Calculated properties

When a (100)-oriented surface of K4Na14Ba9O18 (P4mm, tetragonal) is calculated with band alignment in G0W0 (on r²SCAN's bands) (remark: a learned potential puts a cut that couldn't be used 0.38 J/m² lower), the ionisation energy of the most stable surface (G₀W₀) is 4.12 eV and the G0W0 electron affinity is 0.22 eV.
When NiNbF8 (P2/c, monoclinic) is calculated with r²SCAN+rVV10 (remark: the magnetic order is undecided), the max. atomic moment is 1.75 μ_B, the saturation magnetisation μ_0M_s is 0.09 T and the min(E_non-FM) − E_FM is 0.0 meV per magnetic atom.
We ran r2SCAN meta-GGA on Hg3Nb13N12 (P-6m2, hexagonal) and found that its ΔH_f is -1.10 eV/atom.
When brannerite-type cobalt metavanadate is calculated with r²SCAN+U+rVV10, the ΔH_f is -2.11 eV/atom.
We ran r2SCAN meta-GGA on Pa4Re7Ge6 (Im-3m) and found that its shear elastic modulus is 97 GPa and its elastic modulus is 252 GPa.
We ran r2SCAN meta-GGA on a neutral missing O atom (VO) in B-tantalum pentoxide (C2/c, monoclinic) (O-rich) and found that its energy of formation is 6.63 eV.
When PrRu2Si2 (Fddd, orthorhombic) is calculated with r2SCAN meta-GGA, the v_F (rms) is 3.75 10⁵ m/s, the plasma frequency for light polarized along a is 3.98 eV, the plasma energy along the b direction is 2.65 eV and the ħω_p,c is 3.12 eV.
When NH4Mo7S14·3NH3 (P3, trigonal) is calculated with r²SCAN+rVV10, the shear elastic modulus is 18 GPa and the elastic modulus is 44 GPa.
We ran r2SCAN meta-GGA on a (132)-oriented surface of ZrTcN3 (Cmcm, orthorhombic) and found that its vacuum work function is 4.29 eV.
We ran r²SCAN+rVV10 on MoB6O12 (R-3) and found that its ΔH_f is -2.38 eV/atom.
When Hf2B3Sb (P-3m1, trigonal) is calculated with r²SCAN+rVV10, the atomic volume is 13.8 Å³/atom.
When CdI2-type hafnium ditelluride is calculated with r²SCAN+rVV10, the area-normalized exfoliation energy is 20.1 meV/Å^2.
We ran r2SCAN meta-GGA on Hf9GaGe4 (I4/mcm) and found that its atomic volume is 19.2 Å³/atom.
When BaSrH4 (P4/mmm) is calculated with r2SCAN meta-GGA, the calculated electronic band gap is 1.11 eV.
We ran r2SCAN meta-GGA on a (013)-oriented surface of Sr3Mg3Al8 (Immm, orthorhombic) and found that its surface formation energy is 0.83 J/m².
We ran HSE06 hybrid DFT on AgGeF5 (C2/c, monoclinic) and found that its calculated minimum direct band gap is 4.41 eV and its calculated E_g^SOC is 4.25 eV.